{"compound": "Pt3TeS3Se2", "space_group": "P3m1, #156", "system": "biaxially strained by -3% in the (0001) plane", "method": "r²SCAN+D3(BJ)", "lattice parameter a [Å]": 3.588, "c-axis lattice parameter [Å]": 16.37, "mass density [g/cm3]": 8.799, "avg. NN distance rNN [Å]": 2.449, "minimum distance from Pt to its nearest neighbors [Å]": 2.407, "d_max from Pt to its first coordination shell [Å]": 2.600}
{"compound": "Fe9CoPt2", "space_group": "C2/m, #12", "method": "SevenNet-l3i5 (machine-learned potential)", "K0 [GPa]": 173}
{"compound": "NaAu3ZrTe4", "space_group": "Ima2, #46", "method": "vdW-DF3-opt2", "ΔE vs. P-43m order [meV atom⁻¹]": 66.05}
{"compound": "Cs2LiYI6", "space_group": "Fm-3m", "method": "HSE06", "cell volume per atom [Å^3/atom]": 43.5}
{"compound": "ordered In0.2Ga0.8P", "space_group": "Cm, #8", "system": "constrained to the InGa4As5 lattice", "method": "HSE06", "calculated VBM–CBM gap [eV]": 1.45}
{"compound": "P2S3", "space_group": "Pnma", "method": "HSE06+D3(BJ)", "calculated minimum direct band gap [eV]": 1.559, "median energy of optical transitions [eV]": 4.057}
{"compound": "BaIr2Ga5", "space_group": "Immm", "method": "r²SCAN+D3(BJ)", "formation energy [eV/atom]": -0.55}
{"compound": "Lu2Cu2SrPbS6", "space_group": "Amm2, #38", "system": "under uniaxial strain of +0.75% in the [100] direction", "method": "MACE-MPA-0 (machine-learned potential)", "cell volume per atom [Å^3/atom]": 21.3}
{"compound": "CsCl-type PdAl", "system": "under biaxial strain of +1.6% in the (001) plane, other dimensions fixed", "method": "LAK", "electronic DOS in a window of about ±0.2 eV centered on the Fermi energy [states/eV per atom]": 0.315, "Fermi velocity averaged over the Fermi surface [10⁵ m/s]": 10.76, "strain energy per atom [meV atom⁻¹]": 6.631, "avg. in-plane stress (+ = tension) [GPa]": 4.427}
{"compound": "LiYO2", "space_group": "P4/nmm, #129", "method": "HSE06", "calculated VBM–CBM gap [eV]": 2.97}
{"compound": "CeAsSb", "space_group": "P4/nmm, #129", "system": "constrained to the UAsSb lattice", "method": "HSE06", "calculated VBM–CBM gap [eV]": 0.00}
{"compound": "Sb4TeSe3I4", "space_group": "P3m1", "method": "LDA+SOC", "remark": "doubtful: it includes the strain energy of another functional's geometry", "formation energy [eV/atom]": -0.42}
{"compound": "Sn3Cl4Br2", "space_group": "P-3m1, #164", "method": "r²SCAN+rVV10", "electron band mass [m_e]": 0.62}
{"compound": "ZnSc2O", "space_group": "R-3m", "method": "LDA", "lowest Γ-point phonon frequency excluding acoustic modes (imaginary reported as negative) [cm⁻¹]": 134.1}
{"compound": "TiPd2Ag4", "space_group": "C2/m, #12", "system": "under uniaxial strain of +0.5% in the [010] direction", "method": "r2SCAN", "electronic DOS in a window of about ±0.2 eV centered on the Fermi energy [states/eV per atom]": 0.449}
{"compound": "ZnGa2Po4", "space_group": "Aem2, #39", "method": "PET-MAD-S 1.6 (machine-learned potential)", "VRH shear modulus G [GPa]": 16.91, "VRH-averaged elastic modulus E [GPa]": 43.00, "highest Γ-point phonon frequency of the simulation cell [cm⁻¹]": 201.8, "ΔE vs. I-4 order [meV atom⁻¹]": 5.133, "Poisson's ratio νH in the Hill approximation": 0.271, "polycrystalline longitudinal sound velocity [km s⁻¹]": 2.685}